DFT results

- Ti4Al2CO [P-3m1, no. 164]: Boltzmann equation in r2SCAN mode-averaged phonon linewidth normalized by frequency at 300 K with the r2SCAN meta-GGA 0.5 %
- SrPbO2 [P21/c], temperature: 300: Boltzmann equation in r2SCAN mode-averaged phonon linewidth normalized by frequency at 300 K with the r2SCAN meta-GGA 10.0 %
- Tl2Ag2HfTe4 [C222]: Boltzmann equation in r2SCAN mode-averaged phonon linewidth normalized by frequency at 300 K with the r2SCAN meta-GGA 27.8 %
- Ca3GdTe4 [R-3m, no. 166], temperature: 300: Boltzmann equation in r2SCAN mode-averaged phonon linewidth normalized by frequency at 300 K with the r2SCAN meta-GGA 1.2 %, proportion of κL due to wave-like phonon tunnelling at 300 K (Boltzmann equation, r2SCAN) 2.77 %
- NaAcS2 [I41/amd]: Boltzmann equation in r2SCAN mode-averaged phonon linewidth normalized by frequency at 300 K with the r2SCAN meta-GGA 9.7 %
- KSrAg2Te4 [Cc], temperature: 300: Boltzmann equation in r2SCAN mode-averaged phonon linewidth normalized by frequency at 300 K with the r2SCAN meta-GGA 27.4 %
- two-layer pseudowollastonite (CaSiO3): Boltzmann equation in r2SCAN mode-averaged phonon linewidth normalized by frequency at 300 K with the r2SCAN meta-GGA 8.5 %
- Ce6WO12 [R-3], temperature: 300: Boltzmann equation in r2SCAN mode-averaged phonon linewidth normalized by frequency at 300 K with the r2SCAN meta-GGA 3.4 %, proportion of κL due to wave-like phonon tunnelling at 300 K (Boltzmann equation, r2SCAN) 12.29 %